Calculated properties

## BaCuAl$_{2}$ [R$\bar{3}$m]
r2SCAN results
Ba 5d PDOS at E$_{F}$ (states/eV/Ba atom): 0.71
Cu 3d PDOS at E$_{F}$ (states/eV/Cu atom): 0.076
Al 3p PDOS at E$_{F}$ (states/eV/Al atom): 0.40